| Compound | Symmetry | System | Method | Result |
|---|---|---|---|---|
| ordered In2Si1.5Ge0.5O7 | P1 | - | MACE-MPA-0+D3(BJ) (machine-learned potential) | Debye temperature from elastic constants 480.3 K |
| HfRhBi | F-43m | - | N12 | compression modulus 136 GPa |
| Ni1 Si2 Y2 Zn1 | Pmm2 | - | r²SCAN | softest optical mode frequency at q = 0 (negative if unstable) 110.5 1/cm |
| Br5 Cl1 Cs2 Li4 | I-42m | +1.2% shear deformation between [100] and [001] | r²SCAN | softest optical mode frequency at q = 0 (negative if unstable) 47.16 1/cm; ⟨ε∞⟩ 2.738; directionally averaged long-wavelength refractive index 1.655 |